DFT results

| crystal | case | theory | remark | mean Born effective charge of Sc [e] | mean Born effective charge of Zr [e] | mean Born effective charge of O [e] | mean Born effective charge of Cl [e] |
|---|---|---|---|---|---|---|---|
| scandium- and chlorine-doped tetragonal ZrO2 (space group P42/nmc) with Sc on 6.25% of the cation sites and Cl on 3.12% of the anion sites | fully relaxed, single Zr30Sc2O62Cl2 SQS | r2SCAN+rVV10 | the tetragonal cell is distorted, and is tetragonal only on average | 3.95 | 5.39 | -2.70 | -1.20 |